monoclinic KAgRu₂O₈ [No. 12] | HSE06 hybrid DFT | calculated direct band gap 0.24 eV
hexagonal LiTaSeS [No. 186] | HSE06 hybrid DFT | calculated direct band gap 1.99 eV | calculated band gap with SOC 1.01 eV | calculated smallest direct gap including spin–orbit coupling (SOC) 1.75 eV
Ga2V4O9 [C2/c] | HSE06 hybrid DFT | calculated direct band gap 2.42 eV
monoclinic C₈H₈Br₂ [No. 14] | r²SCAN+rVV10 | calculated direct band gap 3.35 eV